First-principles data

[PET-OMat-S+D3(BJ) (machine-learned potential)] Ba4SnGeBi4 in Cm: transverse speed of sound in a polycrystal = 1.326 km/s, elastic Debye temperature = 132.0 K
[DFT (PBEsol)] silver astatide (110) in No. 216, 9.4 Å film: ionization potential = 5.2 eV
[mBEEF] Ir3VY2 in No. 166, neutral Ir vacancy (Vac_Ir), 24-atom cell: density of states within about 0.4 eV of the Fermi level = 0.600 states/eV per atom
[MACE-MPA-0 (machine-learned potential)] V2NbTa3C6 in No. 99, Zr atom occupying a vanadium lattice site (Zr_V) (site 1 of 2), 1 in 8: substitution energy = -1.3 eV
[r2SCAN+D3(BJ)-ATM+SOC] Al2In2PSb3 in No. 8: hole mass (harmonic mean over directions) = 0.135 m_e
[DFT (r2SCAN)] ruthenium oxide in No. 136, F atom occupying an O lattice site (F_O), 1 in 16: substitution energy = -0.7 eV
[WC] InPt2Y2 (100) in No. 127, 7.7 Å film (remark: doubtful): density of states within about 0.2 eV of the Fermi level = 0.692 states/eV per atom
[hybrid DFT (HSE06)] Al2NiRh, thin film exposing the (110) face, about 12 Å thick, with Co for the outermost Al: density of states within about 0.2 eV of the Fermi level = 0.241 states/eV per atom, spin polarisation near the Fermi level = 28.42 %, largest spin moment on one atom = 2.442 μB
[DFT (PBEsol)] Ni2ZrSi2 in No. 139, Zn atom occupying a Ni lattice site (Zn_Ni), 1 in 10: substitution energy = 1.2 eV
[CAM-B3LYP] Ba2FeNbO6 in Fm-3m, Cl substituting for O, 1 in 24 (remark: not the ground state): net spin moment of the cell = 19 μB, largest spin moment on one atom = 4.110 μB
[DFT (r2SCAN)] BiAg3Rb2CsSb in No. 160: mean electron effective mass = 0.32 electron masses
[MACE-MPA-0 (machine-learned potential)] InHgCl in No. 139, Cd atom occupying an In lattice site (Cd_In), 1 in 10 (remark: doubtful: it includes the strain energy of another functional's geometry): substitution energy = 0.6 eV
[DFT (PBEsol)] CrNb4N5 (100) in No. 87, 6.9 Å film: mean distance to the nearest neighbour = 2.068 Å, distance between the film's outermost nuclei = 6.230 Å, shortest distance between two atoms = 2.005 Å
[DD-RSH-CAM] PdRb2Cl3I in No. 38: computed band gap = 4.3 eV
[TASK] BaLaSi2 in Cmcm: density of states within about 0.2 eV of the Fermi level = 0.589 states/eV per atom
[DFT (r2SCAN)] Al2CuMo in No. 123: density of states within about 0.4 eV of the Fermi level = 0.363 states/eV per atom, spin polarisation near the Fermi level = 26.89 %, largest spin moment on one atom = 0.567 μB